* ordered Rb₀.₅Na₀.₅ in Pm-3m: PET-OMat-S (machine-learned potential) energy of mixing from Rb and Na in the Im-3m structure 26.64 meV/atom